Calculated properties

Task: estimate the DFT-PBE result for PbCaW₂S₆ [P4/mmm, #123].
Answer: ΔE_f -0.56 eV per atom

Task: estimate the DFT-PBEsol result for Ca2Mg4AsBi3 [P3m1].
Answer: average electron effective mass 0.06 mₑ

Q: What does DFT-PBEsol give for HfZrN2 [P3m1] (at 6 GPa)?
A: The DOS within ~0.4 eV of E_F is 0.248 states/eV per atom.

Experiment gives unstrained NiPS3 (monoclinic, C2/m) a band gap of 1.6 eV (approximate).
Task: estimate the PBE+D3(BJ) result for NiPS₃ [C2/m, #12] (under +6.75% shear between [100] and [010]).
Answer: calculated band-gap energy 0.39 eV

Q: What does DFT-PBEsol give for Hf₂ZrGeSi₂N₈ [C2, #5] (ε_[010] = +2%, uniaxial) (remark: doubtful: the differences between the cells may be largely numerical noise or rounding)?
A: The average electron effective mass is 0.67 mₑ.

In experiments on GeO2 (amorphous), the formation enthalpy is -128.3 kcal/mol (298 K, glass).
Q: What does rSCAN give for GeO2 [I41/amd] (remark: doubtful: it includes the strain energy of another functional's geometry)?
A: The ΔE_f is -1.76 eV per atom.

Q: What does HSE06@PBE give for a sheet of GaN?
A: The IP is 6.21 eV.

Q: What does DFT-PBE give for CuAlTe₂ [P3m1, #156] ((0001) in-plane biaxial strain of -2%) (remark: without LO-TO splitting)?
A: The highest-frequency Γ mode without LO–TO splitting is 361 cm⁻¹.

Task: estimate the DFT-PBE result for α′-Ag₃In [Pm-3m, #221] (ε_[001] = +2%, uniaxial) (remark: doubtful: the k-mesh, or the interpolation on it, may be too coarse).
Answer: min. optical phonon freq. at Γ (imag. as negative) 81.13 cm⁻¹

Task: estimate the HSEsol result for RbFeCl3 [P63/mmc] (+1% biaxial strain in the (0001) plane).
Answer: net magnetization 0.80 Bohr magnetons per atom

Task: estimate the DFT-PBEsol result for Ir₂Cu [Fm-3m, #225] (at 20 GPa).
Answer: calculated band-gap energy 0.00 eV

Q: What does HSEsol give for tetragonal PbTiO3 [P4mm] (-1.2% uniaxial strain along [100])?
A: The calculated direct band gap is 3.714 eV.

Task: estimate the PET-MAD-S 1.6 (machine-learned potential) result for InAl3B2N6 [P3m1].
Answer: min. optical phonon freq. at Γ (imag. as negative) 72.96 cm⁻¹

Measurements on ZnSe (F-43m) find a band gap of 2.58 eV (298 K, direct).
Task: estimate the GW (G₀W₀@PBEsol) result for zinc-blende ZnSe [F-43m, #216].
Answer: calculated direct band gap 2.331 eV

Q: What does DFT-r2SCAN give for PbHfO₂ [R3m, #160]?
A: The DOS within ~0.2 eV of E_F is 0.336 states/eV per atom and the average electron speed at the Fermi level is 5.965 10⁵ m/s.

Q: What does PBE+U give for CoCrV₂O₈ [C2/m, #12]?
A: The cell volume per atom is 12.4 A^3/atom.